DFT results

Task: estimate the PBE result for Pt₂RuNiSi₄ (space group Pm) (at 12 GPa).
Answer: density of states within about 0.2 eV of the Fermi level 0.321 states/eV per atom

Task: estimate the PBE result for PtCoB₂ (space group Pmn2₁).
Answer: density of states within about 0.2 eV of the Fermi level 0.409 states/eV per atom

Task: estimate the LAK result for Nb₂CGa MAX phase.
Answer: density of states within about 0.2 eV of the Fermi level 0.409 states/eV per atom

Task: estimate the PBEsol result for RuCoAl₂ (space group P2₁) (biaxial ε∥ = +1.5%, (100) plane).
Answer: density of states within about 0.2 eV of the Fermi level 0.800 states/eV per atom

Task: estimate the PBEsol result for Li₂AgIn (space group F-43m).
Answer: density of states within about 0.2 eV of the Fermi level 0.319 states/eV per atom, mean Fermi velocity 10.38 10⁵ m/s, shear modulus (Hill average) 21.44 GPa, Young's modulus (Hill average) 56.46 GPa, elastic constant C11 61.55 GPa and elastic constant C12 46.14 GPa

Task: estimate the optB86b-vdW result for SnAl₇ (space group P4/mmm) (remark: doubtful).
Answer: density of states within about 0.2 eV of the Fermi level 0.394 states/eV per atom

Task: estimate the WC result for Ti₄IrAg₃ (space group P4/mmm) (cell parameters taken from Ti₄IrCu₃).
Answer: density of states within about 0.2 eV of the Fermi level 1.134 states/eV per atom

Q: What does vdW-DF-cx give for MoHf₃N₄ (space group R-3m) (at 1.5 GPa)?
A: The density of states within about 0.2 eV of the Fermi level is 0.410 states/eV per atom.

Q: What does PBE give for TaNiSi₂ (space group P4/mmm)?
A: The density of states within about 0.2 eV of the Fermi level is 0.611 states/eV per atom and the mean Fermi velocity is 4.057 10⁵ m/s.

Task: estimate the r2SCAN result for SrLaCuO₄ (space group I4mm) (biaxial ε∥ = -3%, (001) plane).
Answer: density of states within about 0.2 eV of the Fermi level 0.321 states/eV per atom, energy relative to the unstrained cell 15.30 meV/atom and mean in-plane stress, positive in tension -5.828 GPa

Task: estimate the rev-vdW-DF2 result for germanium carbide (space group P-6m2).
Answer: density of states within about 0.2 eV of the Fermi level 0.390 states/eV per atom, mean Fermi velocity 9.704 10⁵ m/s and energy relative to the P63/mmc structure 678.5 meV/atom

Q: What does rev-vdW-DF2 give for VWN₂ (space group Pmn2₁) (biaxial ε∥ = +4.5%, (001) plane)?
A: The density of states within about 0.2 eV of the Fermi level is 0.674 states/eV per atom.